formula; system; method; remark; ⁷¹Ga quadrupole coupling constant (C_Q) [MHz]
a-InGaZnO4 model prepared by cooling at 270 K/ps; "Ga atom (bonded to 4 O; to 5 O without the defect; 3.27 Å from the defect) at an O vacancy holding one H (charge -1; as H on metal; the missing O was bonded to 2 In and 2 Zn; nearest metals Zn at 1.8 Å, In at 2.1 Å, Zn at 2.1 Å, In at 2.4 Å and Ga at 3.3 Å)"; HSE06 on r²SCAN geometries; "such values missed their lab check; a learned potential made the glass; it may ionize in a larger cell; metals trap two of the electrons, and in HSE06 such forms are almost never as stable as charge +1"; 22.8